DFT results

Sc₃As₂Se [Immm, No. 71], (103) surface | r²SCAN | work function φ: 3.4 eV
NiCu₃ [Pm3̄m, No. 221], Fe interstitial | r²SCAN | relaxation volume of one Fe interstitial: 23.3 Å³ | change in total magnetic moment of the cell on adding one Fe atom: 4.27 μB
MgHfO3 [R3c] | r²SCAN | cell volume per atom: 11 Å³ per atom
ordered Ta₀.₅Nb₀.₅C [R3̄m, No. 166], dilute W solute | r²SCAN | W solution enthalpy: 0.50 eV | solution energy of W at the solubility limit: 0.85 eV | lattice volume change per dissolved tungsten atom: -2.0 Å³
Cs₃CoBr₅ [I4/mcm, No. 140] | r2SCAN+rVV10 (remark: the magnetic order is undecided) | magnetization M: 0.3 μB per atom
Fe2Ir3 [R-3m] | r²SCAN | shear modulus: 140 GPa | Young's modulus of elasticity: 359 GPa
Mg₇ZnSb₈F₄₀ [P1, No. 1] | r²SCAN | density ρ: 4.25 g cm⁻³ | energy above the convex hull of competing phases: 39 meV atom⁻¹ | cohesive energy: 4.19 eV per atom
BaCa₂O₃ [P3̄m1, No. 164], Rb-for-Ba substitution | the study of a defect (r2SCAN, against HSE06's band edges, with one trapped carrier's self-interaction removed) | defect formation energy at mid-gap under the most favorable growth conditions: -0.86 eV | E_form (lowest-energy defect site, midgap E_F, growth conditions favouring the defect): -0.86 eV